DFT results

| crystal | symmetry | functional | average volume per atom [Å³ per atom] |
|---|---|---|---|
| cubic perovskite CsCaCl3 | Pm-3m | r2SCAN+rVV10 | 30.9 |